tetragonal AlLaLi$_{2}$O$_{4}$ (I$\bar{4}$2m), cadmium incorporated on the lithium sublattice (CdLi), substituted fraction x = 1/8 by r2SCAN meta-GGA (remark: doubtful) => substitution energy 4.7 eV
Fe3Co2Pt3Ni4 (Pm), Pd substituting for Ni (next to 4 Fe, 5 Ni and 3 Pt), 1 in 8 by DFT (PBEsol) => substitution energy 0.1 eV